Calculated properties

When the reaction O2* → 2 O* on Rh(211) precovered with 5.6 Cl per nm² (1.07 nm² cell) is calculated with harmonic transition-state theory on r²SCAN+rVV10//rev-vdW-DF2 (remark: the same calculation in rev-vdW-DF2 missed its lab check on clean surfaces' barriers; an adsorbed state may be short-lived; the saddle is mainly another motion than the bond's breaking; the slab's lower magnetic state isn't used), the log10 k_fwd (s⁻¹) at 200 °C is 11.8, the log10 k_fwd (s⁻¹) at 300 °C is 11.9 and the log10 k_fwd (s⁻¹) at 400 °C is 12.1.